Simulation summary

PdSnS (space group No. 29), at 300 K by DFT-r2SCAN → 50% thermal conductivity accumulation frequency 48 cm⁻¹, 90% thermal conductivity accumulation frequency 90 cm⁻¹
SnSeS (space group No. 12), at 300 K by r2SCAN+rVV10 → 50% thermal conductivity accumulation frequency 46 cm⁻¹, 90% thermal conductivity accumulation frequency 110 cm⁻¹
NdBi2O4I (space group P4/mmm), at 300 K by DFT-r2SCAN → 50% thermal conductivity accumulation frequency 61 cm⁻¹, 90% thermal conductivity accumulation frequency 233 cm⁻¹
Cu$_{2}$CdSnSe$_{3}$S (space group No. 8), at 300 K by DFT-r2SCAN → 50% thermal conductivity accumulation frequency 25 cm⁻¹, 90% thermal conductivity accumulation frequency 56 cm⁻¹
Er2SiO4Se (space group Pbcm), at 300 K by DFT-r2SCAN → 50% thermal conductivity accumulation frequency 54 cm⁻¹, 90% thermal conductivity accumulation frequency 269 cm⁻¹
MgTiRhAl (space group F-43m), at 300 K by DFT-r2SCAN → 50% thermal conductivity accumulation frequency 83 cm⁻¹, 90% thermal conductivity accumulation frequency 170 cm⁻¹
SrCa3Te4 (space group Cmmm), at 300 K by r2SCAN+rVV10 → 50% thermal conductivity accumulation frequency 45 cm⁻¹, 90% thermal conductivity accumulation frequency 90 cm⁻¹
6H-ZnS (space group P63mc), at 600 K by DFT-r2SCAN → 50% thermal conductivity accumulation frequency 48 cm⁻¹, 90% thermal conductivity accumulation frequency 109 cm⁻¹
Fe3OF5 (space group C2/m), at 300 K by r2SCAN+U → 50% thermal conductivity accumulation frequency 75 cm⁻¹, 90% thermal conductivity accumulation frequency 199 cm⁻¹
Cd3BeTe4 (space group I-42m), at 300 K by r2SCAN+rVV10 → 50% thermal conductivity accumulation frequency 25 cm⁻¹, 90% thermal conductivity accumulation frequency 62 cm⁻¹
BaCuO2 (space group Cmcm), at 600 K by DFT-r2SCAN → 50% thermal conductivity accumulation frequency 51 cm⁻¹, 90% thermal conductivity accumulation frequency 200 cm⁻¹
WMnSr2O6 (space group P21/c), evaluated at temperature T = 300 K by r2SCAN+U → 50% thermal conductivity accumulation frequency 56 cm⁻¹, 90% thermal conductivity accumulation frequency 240 cm⁻¹
Mg2ZnO3 (space group Cmc21), at 300 K by DFT-r2SCAN → 50% thermal conductivity accumulation frequency 80 cm⁻¹, 90% thermal conductivity accumulation frequency 228 cm⁻¹
CdSbP (space group No. 5), at 300 K by r2SCAN+rVV10 → 50% thermal conductivity accumulation frequency 27 cm⁻¹, 90% thermal conductivity accumulation frequency 73 cm⁻¹
NaSrP (space group No. 189), at 600 K by r2SCAN+rVV10 → 50% thermal conductivity accumulation frequency 54 cm⁻¹, 90% thermal conductivity accumulation frequency 159 cm⁻¹
A15 Mo$_{3}$Ge, at 600 K by DFT-r2SCAN → 50% thermal conductivity accumulation frequency 131 cm⁻¹, 90% thermal conductivity accumulation frequency 224 cm⁻¹
xenotime ytterbium phosphate, at 300 K by DFT-r2SCAN → 50% thermal conductivity accumulation frequency 68 cm⁻¹, 90% thermal conductivity accumulation frequency 158 cm⁻¹
ordered RuSb$_{0.5}$As$_{1.5}$ (space group No. 6), at 600 K by DFT-r2SCAN → 50% thermal conductivity accumulation frequency 95 cm⁻¹, 90% thermal conductivity accumulation frequency 188 cm⁻¹
SrW$_{2}$O$_{6}$ (space group No. 12), at 300 K by r2SCAN+U → 50% thermal conductivity accumulation frequency 54 cm⁻¹, 90% thermal conductivity accumulation frequency 231 cm⁻¹
aluminum nitride (AlN) (space group No. 160), at 300 K by DFT-r2SCAN → 50% thermal conductivity accumulation frequency 203 cm⁻¹, 90% thermal conductivity accumulation frequency 392 cm⁻¹
Mg$_{2}$Al$_{2}$Se$_{4}$S (space group No. 164), at 600 K by r2SCAN+rVV10 → 50% thermal conductivity accumulation frequency 68 cm⁻¹, 90% thermal conductivity accumulation frequency 130 cm⁻¹
Al2CO (space group Pna21), at 600 K by DFT-r2SCAN → 50% thermal conductivity accumulation frequency 155 cm⁻¹, 90% thermal conductivity accumulation frequency 347 cm⁻¹
SrTiGe2O7 (space group C2), at 600 K by DFT-r2SCAN → 50% thermal conductivity accumulation frequency 76 cm⁻¹, 90% thermal conductivity accumulation frequency 324 cm⁻¹
Se$_{2}$S (space group No. 5), at 300 K by r2SCAN+rVV10 → 50% thermal conductivity accumulation frequency 43 cm⁻¹, 90% thermal conductivity accumulation frequency 98 cm⁻¹
GaAlSb2 (space group R3m), at 600 K by r2SCAN+rVV10 → 50% thermal conductivity accumulation frequency 38 cm⁻¹, 90% thermal conductivity accumulation frequency 85 cm⁻¹
MnGaMoO$_{6}$ (space group No. 102), at 600 K by r2SCAN+U → 50% thermal conductivity accumulation frequency 92 cm⁻¹, 90% thermal conductivity accumulation frequency 242 cm⁻¹
LiEuPS4 (space group I41/acd), at 300 K by DFT-r2SCAN → 50% thermal conductivity accumulation frequency 24 cm⁻¹, 90% thermal conductivity accumulation frequency 63 cm⁻¹
FeB-type zirconium monogermanide, at 600 K by DFT-r2SCAN → 50% thermal conductivity accumulation frequency 104 cm⁻¹, 90% thermal conductivity accumulation frequency 188 cm⁻¹
lithium metagermanate (Li$_{2}$GeO$_{3}$) (space group No. 36), at 300 K by DFT-r2SCAN → 50% thermal conductivity accumulation frequency 74 cm⁻¹, 90% thermal conductivity accumulation frequency 256 cm⁻¹
IrP$_{3}$O$_{9}$ (space group No. 2), at 600 K by DFT-r2SCAN → 50% thermal conductivity accumulation frequency 50 cm⁻¹, 90% thermal conductivity accumulation frequency 290 cm⁻¹
In3GaSb4 (space group P-43m), at 600 K by r2SCAN+rVV10 → 50% thermal conductivity accumulation frequency 30 cm⁻¹, 90% thermal conductivity accumulation frequency 75 cm⁻¹
SrMg2Al2N4 (space group Cm), at 600 K by DFT-r2SCAN → 50% thermal conductivity accumulation frequency 102 cm⁻¹, 90% thermal conductivity accumulation frequency 398 cm⁻¹